Compound & Space group & System & Theory & Result \\
\hline
MnCuSn & P4/nmm, #129 & - & r2SCAN & mean atomic volume 17.5 A^3/atom \\
Sr2Ca3Al3 & I4cm, #108 & - & r2SCAN & magnetic moment per atom 0.04 μB per atom \\
B2 PtAl & Pm-3m & no spin & PBE & bulk modulus K 186 GPa \\
Eu2CdN2 & I4/mmm & - & r2SCAN & ρ_calc 8.32 g/cm^3; energy relative to competing phases 72 meV per atom; atomization energy per atom 3.81 eV atom⁻¹; density of states at the Fermi energy 1.06 per eV per atom \\
Ti5Be2B4 & Imm2 & compare: mixture & BEEF-vdW & BEEF-vdW formation energy -0.629 eV atom⁻¹; BEEF-vdW ensemble standard deviation of the formation energy 0.065 eV atom⁻¹; uncertainty in the energy above the competing-phase mixture 10 meV per atom; fraction of the ensemble in which it is lower in energy than the mixture of competing phases 0.0 % \\
LaSmAl & Pnma, #62 & - & r2SCAN & mean atomic volume 29.6 A^3/atom \\
LaNi4Zn & P-6m2, #187 & - & r2SCAN & ρ_calc 8.36 g/cm^3; energy relative to competing phases -1 meV per atom; atomization energy per atom 4.29 eV atom⁻¹; density of states at the Fermi energy 0.67 per eV per atom \\
ScMgGe & P4/nmm, #129 & - & r2SCAN & theoretical energy gap 0.00 eV \\